According to r2SCAN meta-GGA, Zr6Co4AgAu (space group I4/mmm) has a ΔHf of -0.19 eV atom⁻¹.

At the GGA-PBEsol level, CaNiPd3Ga6 (space group P-6m2) shows a ΔHf of -0.59 eV atom⁻¹.

According to r2SCAN+SOC, Zr2Ta3C5 (space group R-3m) (remark: doubtful: it includes the strain energy of another functional's geometry) has a ΔHf of -0.91 eV atom⁻¹.

At the PET-OMat-S (machine-learned potential) level, Zn3CdSi4As8 (space group C2) shows a ΔHf of -0.16 eV atom⁻¹.